Simulation summary

Compound & Space group & Functional & E$_f$ [eV atom⁻¹] \\
\hline
CrFe$_2$Pt & P4/mmm, tetragonal & r2SCAN meta-GGA & -0.22 \\
BaNi$_3$Zn$_2$ & P6/mmm, hexagonal & r2SCAN meta-GGA & -0.11 \\
SrRh$_2$Ga$_2$ & Fddd, orthorhombic & r2SCAN meta-GGA & -0.77 \\
RhPt$_3$Al & Cmcm, orthorhombic & r2SCAN meta-GGA & -0.53 \\
BaMg$_2$AgAu$_4$ & R-3m, rhombohedral & r2SCAN meta-GGA & -0.51 \\
La$_8$NiRh$_2$C & P2/m, monoclinic & r2SCAN meta-GGA & -0.34 \\
CaLa$_5$Se$_6$ & C2/m, monoclinic & r²SCAN+rVV10 & -2.26 \\
La$_{14}$Co$_3$Pt$_6$ & P3m1, trigonal & r2SCAN meta-GGA & -0.68 \\